Calculated properties

Formula & Space group & Case & Functional & Remark & Average of the three principal values of the ¹⁹⁵Pt hyperfine tensor [MHz] \\
\hline
Si & - & Pt_Si-Ga_Si associate, charge 0, spin 1/2, about Cs symmetry, nucleus: Pt with 3 Si at 2.33 to 2.35 Å and 1 Ga at 2.50 Å, part of the defect and with the most spin & r2SCAN on HSE06 geometries & transition-metal guests' couplings missed their lab check; much of the isotropic part may be the PAW potential's error; the orbital term is left out, and may be large; in a test radical the isotropic part was over 25% off the all-electron value & -397 \\
hafnium zirconium oxide (HfZrO4) & Pc & Pt_Hf center, polar orthorhombic phase, Hf and Zr in alternate (001) planes, charge +1, spin 1/2, about C1 symmetry, nucleus: Pt with 6 O at 1.92 to 2.06 Å, part of the defect, 1.92 Å from the atom with the most spin & hybrid DFT (HSE06) & transition-metal guests' couplings missed their lab check; much of the isotropic part may be the PAW potential's error; the orbital term is left out, and may be large & -539 \\
C & Fd-3m & Pt on C's site, charge -2, spin 1, about C3v symmetry, nucleus: Pt with 7 C at 1.89 to 2.52 Å, part of the defect and with the most spin & DD-PBE0 on HSE06 geometries & transition-metal guests' couplings missed their lab check; the ground state is unsure; much of the isotropic part may be the PAW potential's error; the orbital term is left out, and may be large & -390 \\